Simulation summary

Compound  Symmetry  observed  Functional  Formation energy [eV per atom]
β-magnesium molybdate  C2/m  formation enthalpy = -341.2 kcal/mol (298 K, EMF)  DFT (r2SCAN)  -2.5
triclinic N2 Pt1 S2 Sr3  P-1  -  DFT (r2SCAN)  -1.4
Sr2La2O5  C2/m  -  DFT (r2SCAN)  -3.3
monoclinic Bi2 Hf1 Mn1 S6  C2/m  -  DFT (r2SCAN)  -0.9
tetragonal Al3 Co1 Fe1  P4/mmm  -  DFT (r2SCAN)  -0.3
monoclinic magnesium cyanamide (MgCN2)  C2/m  MgCN2 (R-3m): formation enthalpy = -60.3 kcal/mol (298 K)  r2SCAN+rVV10  -0.8
triclinic Br6 Po1 Ru1  P1  -  r2SCAN+rVV10  -0.4
marcasite cobalt disulfide  -  CoS2 (Pa-3): formation enthalpy = -153.2 kJ/mol (298 K)  r2SCAN+rVV10  -0.5